Formula; Symmetry; Case; Theory; Remark; Result
adsorbate-free Ru(0001); -; "band of the C-O stretch of CO bonded to Ru (mixed with the C-O stretch of CO bonded to W; one mode per cell) at the reacting site before the step W(CO)5* → W(CO)4* + CO* (earlier: W(CO)6 dissociates at its bond to CO), cell covering 1.0 square nanometres"; r2SCAN+rVV10; not checked against measurements; integrated IR absorption intensity per cell, polarised along the surface normal 11 km/mol
sphalerite ZnSe; -; Ag at an interstitial site; DD-RSH-CAM; "a lower state may be missing; this method missed its lab check"; "highest stable charge state 1 e; lowest thermodynamically stable charge state 0.00 e"
(101) surface of α-cristobalite SiO2 with 4.9 Q³ silanols per nm²; -; "reaction La-O-H* + ZnEt2 → La-O-ZnEt* + C2H6 (next cycle's ligand exchange; following O-H* + LaCp3 → O-La(C5H5)2* + CpH and then O-La(C5H5)2* + H2O → O-La(C5H5)(OH)* + CpH and then O-La(C5H5)(OH)* + H2O → O-La(OH)2* + CpH; the grafted La is bonded to two O and two OH of the surface), calculated in a cell of 1.63 square nanometers"; r2SCAN+rVV10; "not checked against measurements; includes a rearrangement of the surface; other bonds change too; the starting surface has a lower form"; ΔE_ads of the pre-reaction complex (negative when bound) -1.38 eV
oxidation of the Si-Si bond in the silicon cluster model SiH2F-SiH3 by aqueous H2O2/HF; -; 3 more explicit waters, c(etchant) = 1 mol/L, etchant preassembled, oxidation in one step; PBE0-D3(BJ)/SMD//B3LYP-D4; this method missed its lab check; "Gibbs free energy of activation ΔG‡ at 25 °C for the greatest climb from the reactants or any previously reached minimum 67.4 kJ mol⁻¹; base-10 logarithm of the per-bond Eyring rate in s⁻¹ at 25 °C and a pre-associated etchant concentration of 1 mol L⁻¹ 1.0"
clean 4H-SiC(11-20) surface; -; "C atom (in C2H5; bonded to 3 H and C) of reacted ZnEt2 (split into C2H5Zn (on C and Si) and C2H5 (on Si)), coverage 0.93 × 10¹⁴ cm⁻²"; r2SCAN on r2SCAN+rVV10 geometries; other products may be lower; "ground-state QTAIM charge of C 0.01 e; Q_Bader of C (final state, incl. core-hole charge) -1.09 e; Bader electrons gained by the adsorbate upon core-hole creation (overestimates the charge transfer) 0.25"
C; Fd-3m; complex of a substitutional As dopant and a native C interstitial, charge 0, spin 1/2, about Cs symmetry, nucleus: C with 4 C at 1.38 to 1.55 Å, 1.38 Å from the atom with the most spin; r2SCAN on HSE06 geometries; its atoms moved far from the named sites; Voronoi atomic spin population ρ -0.002 electrons
gaseous SiI(NMe2)3; -; name: tris(dimethylamino)iodosilane; binary-encounter-Bethe (BEB) theory on G0W0 levels//ωB97X-D3(BJ); not checked against measurements; "ionization rate constant K_iz for Maxwellian electrons at T_e = 2 eV 1.5e-15 m³/s; ionization rate constant K_iz for Maxwellian electrons at T_e = 3 eV 9.7e-15 m³/s; ionization rate constant K_iz for Maxwellian electrons at T_e = 5 eV 5.5e-14 m³/s; ionization rate constant K_iz for Maxwellian electrons at T_e = 10 eV 2.6e-13 m³/s"
gas-phase proton-transfer reaction MoH(O)2Cl + H2 → MoH2(O)2 + HCl; -; -; PW6B95-D3(BJ)//ωB97X-D3(BJ); the same calculation in ωB97M-V missed its lab check on transition metals' reaction enthalpies; enthalpy change from reactants to products at 298 K 142.8 kJ mol⁻¹
diamond cubic Si; -; complex of a substitutional C dopant and a substitutional C dopant, total magnetic moment 1 μB for q = -1 and 0 μB for q = -2; HSE06; "the pair isn't bound at some charges; such energies were too low in their lab check"; "vertical emission energy for radiative electron capture at charge state -1 0.06 eV; vertical photoionization energy for electron emission from charge state -2 0.30 eV; classical (Franck-Condon) emission energy for radiative hole capture at charge -2 0.84 eV; vertical absorption energy for exciting a valence band electron to the defect at charge -1 1.08 eV"
monoclinic ZrO2; P21/c; interstitial C, net spin 1 μB at charge -3 and 0 μB at charge -4, in a metastable form at charge -4; HSE06; "one charge is never the lowest (negative U); the same atoms are lower as another defect; such values missed their lab check"; "E_rel (q = -3, from the q = -4 geometry) 1.49 eV; Huang–Rhys factor S for relaxation in charge state -3 from the geometry of charge state -4 59; effective mode energy in charge state -3, one-dimensional -3/-4 configuration coordinate 22 meV; E_rel (q = -4, from the q = -3 geometry) 1.21 eV; Huang–Rhys factor S for relaxation in charge state -4 from the geometry of charge state -3 50; effective mode energy in charge state -4, one-dimensional -3/-4 configuration coordinate 20 meV"
TaN; P-6m2; WC-type phase, under pure shear stress on (11-20) along [0001]; RPBE; -; "Cauchy shear stress τ under 1.4% shear deformation 3.12 GPa; Cauchy shear stress τ under 3.5% shear deformation 7.73 GPa; Cauchy shear stress τ under 7% shear deformation 15.0 GPa; Cauchy shear stress τ under 10.5% shear deformation 21.3 GPa; Cauchy shear stress τ under 14% shear deformation 26.4 GPa"
amorphous In2O3; -; "O atom (of a hydroxyl; neighbours In at 2.15 Å (which has 6 O), In at 2.25 Å (6 O), In at 2.27 Å (6 O); H at 0.992 Å; 0.99 Å from the defect) at interstitial H (charge +1; as a hydroxyl; nearest metals In at 2.6 Å, In at 2.6 Å, In at 2.6 Å, In at 2.7 Å and In at 2.8 Å)"; HSE06 ΔSCF on r2SCAN geometries; "a learned potential made the glass; without the cell's charged background, about 0.2 eV higher per unit of positive charge"; oxygen 1s core-level binding energy minus its mean value in the film without defects 1.91 eV
TiCpCl3 adsorbed on Al-terminated γ-TiAl(110) precovered with 7.3 CH3 per nm²; -; 1.37 nm² of surface per periodic cell; rev-vdW-DF2; "the surface itself rearranges; the layer rearranges into a lower form than its reference"; "nearest surface Al distance from adsorbate Cl 2.54 Å; longest intra-adsorbate Ti-C bond length 2.39 Å; longest C–C bond in the adsorbed species 1.42 Å; longest intra-adsorbate Ti-Cl bond length 2.37 Å"
zinc-blende ZnS; F-43m; Ag substituting for Zn; DD-RSH-CAM; "a charge may not be stable; a lower state may be missing; this method missed its lab check on levels"; PL FWHM (300 K, electron capture, initial charge 0) 0.30 eV
a-InGaO (In:Ga = 3:1); -; "In atom (bonded to 6 O; to 7 O without the defect; 2.56 Å from the defect) at an O vacancy (charge +2; the missing O was bonded to 3 In and 1 Ga; nearest metals In at 2.1 Å, In at 2.2 Å, In at 2.6 Å, Ga at 2.6 Å and In at 3.6 Å)"; HSE06 on r2SCAN geometries; "such values missed their lab check, which had only other elements; a learned potential made the glass; the sign means little, as η is near 1"; nuclear quadrupole interaction constant C_Q(¹¹⁵In) 187 MHz
In-Ga-Zn oxide (amorphous, 1:4:1 metal atomic ratio); -; O atom (bonded to 1 In, 1 Ga and 1 Zn at 1.81 to 2.01 Å), defect-free, melt-quenched sample 3; r2SCAN; "such values missed their lab check; a learned potential made the glass"; "electric quadrupole coupling constant C_Q of the O-17 nucleus 5.25 MHz; electric field gradient asymmetry parameter 0.78"